Co2OF3 [Imma] was studied in r2SCAN+U, where its O magnetic moment equals 0.34 μ_B.
Within r2SCAN, AgVS2 [P63/mmc] is found to have a K/G of 2.10, a longitudinal elastic wave velocity (vl) of 4.78 km s⁻¹, a vt of 2.58 km s⁻¹, a mean sound velocity vm of 2.88 km s⁻¹, a Debye temperature of 330 K and a minimum lattice thermal conductivity of 0.82 W m-1 K-1.